DFT results

DFT (r2SCAN) run on amorphous indium gallium zinc oxide with an atomic ratio of In:Ga:Zn = 2:1:1, In atom (bonded to 5 O; 2.90 Å from the defect) at interstitial H (charge +1; as a hydroxyl; nearest metals Ga at 2.5 Å, In at 2.6 Å, In at 2.6 Å, Zn at 2.8 Å and In at 2.9 Å) (remark: such values missed their lab check, which had only other elements; a learned potential made the glass) finished: ¹¹⁵In C_Q = 156 MHz, quadrupolar asymmetry parameter ηQ = 0.33
LAK on r²SCAN geometries run on amorphous In-Ga-Zn oxide (In:Ga:Zn = 5:1:6), In atom (bonded to 5 O; 3.59 Å from the defect) at an O vacancy holding two H (charge +2; as one H on metal and a hydroxyl; the missing O was bonded to 1 In and 3 Zn; nearest metals Zn at 1.8 Å, In at 2.0 Å, Zn at 2.4 Å, Zn at 2.4 Å and In at 3.6 Å) (remark: such values missed their lab check, which had only other elements; a learned potential made the glass; includes a lasting rearrangement of the glass) finished: ¹¹⁵In C_Q = -59 MHz
r²SCAN with semicore states run on low-density a-InGaZnO4 model with ρ = 4.75 g·cm⁻³, In atom (bonded to 5 O at 2.09 to 2.21 Å), defect-free, melt-quenched sample 3 (remark: such values missed their lab check, which had only other elements; a learned potential made the glass) finished: ¹¹⁵In C_Q = 198 MHz
r²SCAN with semicore states run on In2O3 (amorphous), In atom (bonded to 5 O at 2.02 to 2.21 Å), defect-free, melt-quenched sample 1 (remark: such values missed their lab check, which had only other elements; a learned potential made the glass) finished: ¹¹⁵In C_Q = 211 MHz
LAK on r²SCAN geometries run on amorphous ternary oxide containing indium and gallium in a mole ratio of 3 to 1, In atom (bonded to 6 O; 3.13 Å from the defect) at interstitial H (charge -1; as H on metal; nearest metals In at 1.9 Å, In at 2.0 Å, Ga at 3.0 Å, In at 3.1 Å and In at 3.4 Å) (remark: such values missed their lab check, which had only other elements; a learned potential made the glass; usually not the lowest form at this charge; includes a lasting rearrangement of the glass) finished: ¹¹⁵In C_Q = -122 MHz
LAK on r²SCAN geometries run on amorphous indium gallium zinc oxide with an atomic ratio of In:Ga:Zn = 4:2:3, In atom (bonded to 6 O; 3.69 Å from the defect) at an O vacancy (charge +2; the missing O was bonded to 2 In and 1 Ga; nearest metals In at 2.3 Å, In at 2.3 Å, Ga at 2.4 Å, Zn at 2.6 Å and Zn at 3.4 Å) (remark: such values missed their lab check, which had only other elements; a learned potential made the glass) finished: ¹¹⁵In C_Q = -173 MHz
HSE06 on r²SCAN geometries run on amorphous In-Ga oxide (In:Ga = 1:1), In atom (bonded to 5 O; 3.75 Å from the defect) at an O vacancy holding one H (charge +1; as H on metal; the missing O was bonded to 4 In; nearest metals In at 2.2 Å, In at 2.3 Å, In at 2.4 Å, In at 2.5 Å and In at 3.7 Å) (remark: such values missed their lab check, which had only other elements; a learned potential made the glass) finished: ¹¹⁵In C_Q = -167 MHz
HSE06 on r²SCAN geometries run on amorphous indium gallium zinc oxide with an atomic ratio of In:Ga:Zn = 10:1:1, In atom (bonded to 5 O at 2.08 to 2.19 Å) (the higher in coupling of 2 such), defect-free, melt-quenched sample 4 (remark: such values missed their lab check, which had only other elements; a learned potential made the glass) finished: ¹¹⁵In C_Q = 212 MHz
DFT (r2SCAN) run on amorphous In-Ga-Zn oxide (In:Ga:Zn = 3:1:2), In atom (bonded to 5 O; 3.96 Å from the defect) at an O vacancy (charge +2; the missing O was bonded to 1 In, 1 Ga and 2 Zn; nearest metals Zn at 2.0 Å, Zn at 2.3 Å, In at 2.6 Å, Ga at 2.6 Å and In at 3.3 Å) (remark: such values missed their lab check, which had only other elements; a learned potential made the glass) finished: ¹¹⁵In C_Q = -153 MHz, quadrupolar asymmetry parameter ηQ = 0.81
LAK on r²SCAN geometries run on amorphous In-Ga-Zn oxide (In:Ga:Zn = 3:1:1), In atom (with a share of the trapped electrons; neighbours O at 2.08, 2.16 and 2.18 Å; nearest metal Ga at 2.69 Å; 3.93 Å from the defect) at interstitial H (charge -1; as a hydroxyl; nearest metals In at 2.4 Å, In at 2.5 Å, In at 2.9 Å, Ga at 2.9 Å and Ga at 3.3 Å) (remark: such values missed their lab check, which had only other elements; a learned potential made the glass; metals trap two of the electrons, and in HSE06 such forms are almost never as stable as charge +1) finished: ¹¹⁵In C_Q = -294 MHz, quadrupolar asymmetry parameter ηQ = 0.73
DFT (r2SCAN) run on amorphous indium gallium zinc oxide with an atomic ratio of In:Ga:Zn = 1:3:6, In atom (bonded to 6 O; to 5 O without the defect; 2.68 Å from the defect) at interstitial H (charge -1; as a hydroxyl; nearest metals Zn at 2.5 Å, Zn at 2.6 Å, In at 2.7 Å, Ga at 3.0 Å and Zn at 3.0 Å) (remark: such values missed their lab check, which had only other elements; a learned potential made the glass; it may ionize in a larger cell; metals trap two of the electrons, and in HSE06 such forms are almost never as stable as charge +1; includes a lasting rearrangement of the glass) finished: ¹¹⁵In C_Q = -198 MHz, quadrupolar asymmetry parameter ηQ = 0.67
HSE06 on r²SCAN geometries run on amorphous ternary oxide containing indium and zinc in a mole ratio of 2 to 1, In atom (bonded to 6 O; 3.35 Å from the defect) at interstitial H (charge -1; as H on metal; nearest metals Zn at 1.6 Å, Zn at 1.7 Å, In at 3.0 Å, Zn at 3.3 Å and In at 3.4 Å) (remark: such values missed their lab check, which had only other elements; a learned potential made the glass; usually not the lowest form at this charge) finished: ¹¹⁵In C_Q = 291 MHz
DFT (r2SCAN) run on amorphous In-Ga oxide (In:Ga = 1:5), In atom (bonded to 5 O; 3.50 Å from the defect) at an O vacancy (charge 0; the missing O was bonded to 4 Ga; nearest metals Ga at 1.3 Å, Ga at 1.6 Å, Ga at 2.3 Å, Ga at 2.3 Å and Ga at 3.4 Å) (remark: such values missed their lab check, which had only other elements; a learned potential made the glass) finished: ¹¹⁵In C_Q = 319 MHz, quadrupolar asymmetry parameter ηQ = 0.18
LAK on r²SCAN geometries run on amorphous indium gallium zinc oxide with an atomic ratio of In:Ga:Zn = 4:1:1, In atom (bonded to 6 O; 3.13 Å from the defect) at an O vacancy holding two H (charge 0; as two H on metals; the missing O was bonded to 3 In and 1 Ga; nearest metals In at 2.2 Å, In at 2.2 Å, In at 2.2 Å, Ga at 2.3 Å and In at 3.1 Å) (remark: such values missed their lab check, which had only other elements; a learned potential made the glass) finished: ¹¹⁵In C_Q = 124 MHz
DFT (r2SCAN) run on amorphous indium gallium zinc oxide with an atomic ratio of In:Ga:Zn = 1:3:2, In atom (bonded to 5 O; 3.89 Å from the defect) at an O vacancy holding two H (charge 0; as two H on metals; the missing O was bonded to 2 In, 1 Ga and 1 Zn; nearest metals In at 1.6 Å, Ga at 1.8 Å, Zn at 2.7 Å, In at 3.3 Å and Ga at 3.8 Å) (remark: such values missed their lab check, which had only other elements; a learned potential made the glass; the structure isn't a minimum in HSE06; includes a lasting rearrangement of the glass) finished: ¹¹⁵In C_Q = 270 MHz, quadrupolar asymmetry parameter ηQ = 0.61
LAK on r²SCAN geometries run on amorphous In-Zn oxide (In:Zn = 1:2), In atom (bonded to 5 O at 2.06 to 2.30 Å), defect-free, quenched sample 2 (remark: such values missed their lab check, which had only other elements; a learned potential made the glass) finished: ¹¹⁵In C_Q = -163 MHz
DFT (r2SCAN) run on amorphous indium gallium zinc oxide with an atomic ratio of In:Ga:Zn = 2:1:2, In atom (bonded to 5 O; 3.90 Å from the defect) at an O vacancy (charge 0; the missing O was bonded to 1 In, 1 Ga and 2 Zn; nearest metals Zn at 1.5 Å, Ga at 1.7 Å, In at 1.9 Å, Zn at 2.6 Å and Zn at 3.6 Å) (remark: such values missed their lab check, which had only other elements; a learned potential made the glass; the sign means little, as η is near 1) finished: ¹¹⁵In C_Q = 157 MHz, quadrupolar asymmetry parameter ηQ = 0.92
HSE06 on r²SCAN geometries run on amorphous indium gallium zinc oxide with an atomic ratio of In:Ga:Zn = 2:1:3, In atom (bonded to 5 O; 3.08 Å from the defect) (the higher in coupling of 2 such) at an O vacancy holding one H (charge -1; as H on metal; the missing O was bonded to 1 In, 2 Ga and 1 Zn; nearest metals Ga at 1.3 Å, In at 1.7 Å, Zn at 2.7 Å, Ga at 3.1 Å and Zn at 3.3 Å) (remark: such values missed their lab check, which had only other elements; a learned potential made the glass; metals trap two of the electrons, and in HSE06 such forms are almost never as stable as charge +1) finished: ¹¹⁵In C_Q = 199 MHz
HSE06 on r²SCAN geometries run on amorphous indium gallium zinc oxide with an atomic ratio of In:Ga:Zn = 1:2:1, In atom (bonded to 6 O; to 5 O without the defect; 2.74 Å from the defect) at an O vacancy holding two H (charge +2; as one H on metal and a hydroxyl; the missing O was bonded to 2 In, 1 Ga and 1 Zn; nearest metals Zn at 2.0 Å, Ga at 2.1 Å, In at 2.5 Å, In at 2.9 Å and Ga at 3.2 Å) (remark: such values missed their lab check, which had only other elements; a learned potential made the glass) finished: ¹¹⁵In C_Q = -249 MHz
LAK on r²SCAN geometries run on amorphous In-Zn oxide (In:Zn = 5:1), In atom (bonded to 5 O at 2.11 to 2.17 Å), defect-free, quenched sample 2 (remark: such values missed their lab check, which had only other elements; a learned potential made the glass) finished: ¹¹⁵In C_Q = -164 MHz
LAK on r²SCAN geometries run on amorphous ternary oxide containing indium and zinc in a mole ratio of 1 to 1, In atom (bonded to 6 O; 2.85 Å from the defect) at interstitial H (charge +1; as a hydroxyl; nearest metals In at 2.6 Å, In at 2.6 Å, In at 2.7 Å, In at 2.8 Å and In at 2.8 Å) (remark: such values missed their lab check, which had only other elements; a learned potential made the glass; includes a lasting rearrangement of the glass) finished: ¹¹⁵In C_Q = 287 MHz
LAK on r²SCAN geometries run on amorphous indium gallium zinc oxide with an atomic ratio of In:Ga:Zn = 3:2:1, In atom (bonded to 6 O; 3.79 Å from the defect) at an O vacancy (charge +2; the missing O was bonded to 3 In and 1 Ga; nearest metals In at 2.1 Å, In at 2.5 Å, In at 2.5 Å, Ga at 2.8 Å and Ga at 3.7 Å) (remark: such values missed their lab check, which had only other elements; a learned potential made the glass) finished: ¹¹⁵In C_Q = 233 MHz
LAK on r²SCAN geometries run on amorphous ternary oxide containing indium and gallium in a mole ratio of 1 to 2, In atom (bonded to 5 O; 3.86 Å from the defect) at an O vacancy (charge 0; the missing O was bonded to 4 In; nearest metals In at 1.9 Å, In at 2.1 Å, In at 2.2 Å, Ga at 3.3 Å and In at 3.6 Å) (remark: such values missed their lab check, which had only other elements; a learned potential made the glass) finished: ¹¹⁵In C_Q = -159 MHz